According to r2SCAN+rVV10, Pd9Se in P4/nmm (remark: the magnetic order is undecided) has a largest atomic moment of 0.45 μB, a magnetisation of 0.17 T, a size of the spin polarisation at Fermi level of 52 % and a lead of parallel spins over the best other order of 0.0 meV per magnetic atom.